DFT results

| Crystal | Symmetry | Case | Method | Remark | Result |
|---|---|---|---|---|---|
| Pb₄S₂SeTe | Pm | - | optB86b-vdW | - | E_f -0.54 eV/atom |
| hafnium vanadium molybdenum silicide Hf₂VMoSi₄ | Pmmm | - | GGA-PBE | - | density of states within about 0.2 eV of the Fermi energy 0.812 states/eV per atom |
| ZrHfO4 | P21/c | - | MACE-MPA-0+D3(BJ) (machine-learned potential) | without LO-TO splitting | highest optical phonon frequency at Γ 752 cm⁻¹ |
| Ga3AlN4 | Pm | - | GLLB-SC | - | electron band mass 0.23 m_0 |
| monoclinic HfO₂ | P2₁/c | uniaxial strain ε = +2% along [010] | GGA-PBE | doubtful | longest O bond length in the first coordination shell 2.279 Å |
| Ni2MoO6 | P42/mnm | - | r²SCAN | - | magnetic moment 0.22 Bohr magnetons per atom |
| WSnS4 | Pmn21 | - | rev-vdW-DF2 | - | calculated band-gap energy 0.00 eV |
| Sc₆SSe₄Te₄ | - | two-dimensional crystal | LDA | doubtful | VBM depth below vacuum 5.72 eV |